First-principles data

Task: estimate the PET-OMAD-S (machine-learned potential) result for CGe2Si2 (Imm2, orthorhombic).
Answer: lowest zone-center optical phonon frequency (negative if imaginary) 70.10 cm^-1

Q: What does v2-sregTM give for Na2TeBr4I2 (C2/m, monoclinic)?
A: The hole effective mass (harmonic mean over directions) is 3.577 m₀.

Q: What does GGA-PBEsol give for Mn8Pd (I4/mmm, tetragonal)?
A: The atomic volume is 10.9 A^3/atom.

Q: What does HSE give for ZnCoZrSc (P4mm, tetragonal) (+4.5% shear strain between [001] and [100])?
A: The theoretical band gap is 0.00 eV.

Task: estimate the SevenNet-l3i5 (machine-learned potential) result for PbPdBaSi2 (I4mm, tetragonal).
Answer: compression modulus 58 GPa

Q: What does GGA-PBEsol give for LiTiHf (P4/nmm, tetragonal)?
A: The elastic tensor component C33 is 28.83 GPa, the elastic tensor component C44 is 27.34 GPa, the isotropic Poisson ratio (VRH) is 0.260, the polycrystalline P-wave velocity is 3.139 km s⁻¹, the transverse sound velocity v_t of the polycrystalline aggregate is 1.787 km s⁻¹ and the θ_D from the mean sound velocity is 222.0 K.

Q: What does r2SCAN+D3(BJ)-ATM give for HfZnS2O (Cc, monoclinic)?
A: The atomic volume is 17.3 A^3/atom.

Q: What does HSE give for RbBH4 (F-43m) (on the lattice of CsBH4)?
A: The mean nearest-neighbour (NN) spacing is 1.548 Å and the average of the 12 shortest interatomic distances from the Rb site is 3.136 Å.

Task: estimate the HSE result for RbKZnSn (P21/m).
Answer: distance from rubidium to the closest atom in its first coordination shell 3.809 Å and maximum distance from Rb to its first-shell neighbors 4.750 Å

Task: estimate the GGA-PBEsol result for CdPb4S3Se2 (I4mm, tetragonal) (remark: doubtful: differences from other cells or methods may come from unequal k-meshes, smearings or other settings; without LO-TO splitting).
Answer: maximum zone-center phonon frequency (no LO-TO splitting) 211 cm^-1

Q: What does GGA-PBEsol give for AgBi4LaS8 (R3m, rhombohedral)?
A: The theoretical lowest direct bandgap is 1.629 eV.

Task: estimate the r²SCAN result for In3AlGaBAs6 (Cm, monoclinic).
Answer: volumetric mass density 5.251 g cm⁻³, mean nearest-neighbour (NN) spacing 2.379 Å, a 21.12 Å, b-axis length 4.030 Å, unit cell dimension c 6.697 Å and conventional unit-cell parameter β 90.04 degrees

Task: estimate the r²SCAN result for Zn4S2SeTe (Pm, monoclinic) (+1.6% uniaxial strain along [100], other dimensions held).
Answer: E_strained − E_unstrained 2.296 meV per atom and uniaxial stress (+ tensile, − compressive) 2.020 GPa

Q: What does r²SCAN give for Al2GaYN4 (Pmm2, orthorhombic) (+1.2% uniaxial strain along [010]) (remark: without LO-TO splitting)?
A: The maximum zone-center phonon frequency (no LO-TO splitting) is 723 cm^-1.

Q: What does r²SCAN give for Y2BaS3 (P-3m1, trigonal)?
A: The volumetric mass density is 4.706 g cm⁻³, the mean nearest-neighbour (NN) spacing is 2.840 Å, the a is 4.029 Å, the unit cell dimension c is 10.32 Å and the average of the 6 shortest interatomic distances from the Ba site is 3.126 Å.

Q: What does LDA give for Na2Te (P4/nmm, tetragonal)?
A: The formation energy from the elements is -0.88 eV per atom.
As measured, Na2Te (Fm-3m) has a formation enthalpy of -349.4 kJ/mol, or -1.207 eV/atom (298 K).